Calculated properties

Task: estimate the DFT (PBEsol) result for Hf3Ru4Zn (space group R-3m).
Answer: atomic volume 15.7 Å^3/atom

Task: estimate the PET-OMat-S (machine-learned potential) result for LiNCO (space group R3m).
Answer: atomic volume 11.2 Å^3/atom

Q: What does PET-OMAD-S (machine-learned potential) give for SrLaAgSTe2 (space group Cmcm)?
A: The atomic volume is 28.2 Å^3/atom.

Task: estimate the DFT (r2SCAN) result for Zr4PtSi4 (space group C2/m).
Answer: atomic volume 17.3 Å^3/atom

Q: What does rVV10 give for C6H14N4O4Se2 (space group P-1)?
A: The atomic volume is 10.5 Å^3/atom.

Q: What does DFT (PBEsol) give for CaTiGe2O7 (space group C2) ((001) in-plane biaxial strain of +1%)?
A: The atomic volume is 12.5 Å^3/atom.

Q: What does MEAM (force field) give for Cr3FeCo4 (space group Pmm2)?
A: The atomic volume is 11.4 Å^3/atom.

Task: estimate the PET-MAD-S 1.6 (machine-learned potential) result for Cd2SnSe3S (space group Cm) (+1.2% strain applied along the [001] axis).
Answer: atomic volume 29.2 Å^3/atom

Task: estimate the r²SCAN+SOC result for HfZr5GaSb2 (space group Amm2) ((001) in-plane biaxial strain of -3%).
Answer: atomic volume 21.1 Å^3/atom

Q: What does rev-vdW-DF2 give for HfTa2Pt2S10 (space group C2/m) (+1.5% biaxial strain in the (001) plane)?
A: The atomic volume is 20.2 Å^3/atom.

Q: What does DFT (r2SCAN) give for BaPd5 (space group F-43m)?
A: The atomic volume is 18.9 Å^3/atom.

Q: What does DFT (PBEsol) give for CoAuCuBi3 (space group P-3m1) ((11-20) in-plane biaxial strain of -2.4%)?
A: The atomic volume is 20.9 Å^3/atom.